First-principles data

r2SCAN run on InGa₂P₂Sb (Imm2), +1.5% biaxial strain parallel to (010), zero out-of-plane strain finished: E_strain = 5.188 meV atom⁻¹, mean in-plane normal stress in the tension-positive convention = 2.274 GPa
PET-OMat-S (machine-learned potential) run on chalcopyrite AgAlSe2 (I-42d), +0.8% uniaxial strain along [110] finished: E_strain = 0.226 meV atom⁻¹, σ_uniaxial (tensile > 0) = 0.382 GPa
PET-MAD-S 1.6+D3(BJ) (machine-learned potential) run on alpha-N (Pa-3), +0.75% shear strain between [001] and [110] finished: E_strain = -0.688 meV atom⁻¹, shear stress = 0.002 GPa
PET-OMat-S (machine-learned potential) run on Sr₃Hg₂P₄ (C2/m), +3% biaxial strain parallel to (010), zero out-of-plane strain finished: E_strain = 14.07 meV atom⁻¹, mean in-plane normal stress in the tension-positive convention = 2.752 GPa